At the r²SCAN level, tetragonal LaAgTi2O6 (space group #123) (biaxial ε_∥ = +3.6%, (001) plane) shows a calculated lowest direct bandgap of 2.436 eV.

According to r²SCAN, GeSn5N8 (space group F-43m) (-3% uniaxial strain along [001]) has a strain energy per atom of 8.078 meV atom⁻¹ and a longitudinal stress in uniaxial tension (+) or compression (−) of -6.510 GPa.

According to GGA-PBEsol, rhombohedral ordered EuS0.5Te0.5 (space group #166) has a formation energy per atom of -1.95 eV per atom.

According to r²SCAN, orthorhombic MnPtPdNi (space group #47) has an average DOS within approximately ±0.2 eV of the Fermi level of 0.579 states/eV per atom, a mean Fermi speed of 4.740 10⁵ m/s, a degree of spin polarisation around E_F of -21.07 % and a largest single-site spin moment (m_max) of 3.907 Bohr magnetons.

At the GGA-PBEsol level, tetragonal TiNbNi4Al2 (space group #123) (lattice fixed to that of TiNbRu4Al2) shows an average DOS within approximately ±0.2 eV of the Fermi level of 0.907 states/eV per atom.

According to GGA-PBE, trigonal PbSi3C2Ge2 (space group #156) (lattice fixed to that of SnSi3C2Ge2) has an average DOS within approximately ±0.4 eV of the Fermi level of 0.240 states/eV per atom.

At the Stillinger-Weber (force field) level, tetragonal ordered HgS0.5Te0.25Se0.25 (space group #115) shows an atomic volume of 27.8 Å³ per atom.

At the HSE06@PBE level, trigonal Li2SrSiO4 (space group #152) shows a calculated band-gap energy of 6.48 eV.

At the GGA-PBEsol level, alpha-WO3 (space group #129) shows a modulus of rigidity (Hill average) of 99.99 GPa, a polycrystalline Young's modulus (Hill) of 254.6 GPa, an elastic stiffness constant C11 of 351.4 GPa, an elastic stiffness constant C12 of 207.4 GPa and an elastic stiffness constant C13 of 100.1 GPa.

According to PET-OMat-S (machine-learned potential), tetragonal ScAgC2 (space group #129) has an atomic volume of 12.9 Å³ per atom.

According to PBE+D3, trigonal GeSSe (space group #156) ([1-100] axis strained by +1%, remaining dimensions unchanged) (remark: without LO-TO splitting) has a highest-frequency Γ mode without LO–TO splitting of 346 1/cm.

According to GGA-PBE, tetragonal CdMnTe2 (space group #123) (remark: not the ground state) has a compression modulus of 49 GPa. Experiment gives Cd0.5Mn0.5Te (alloy, zincblende, F-43m) a bulk modulus of 40 GPa (ultrasonic).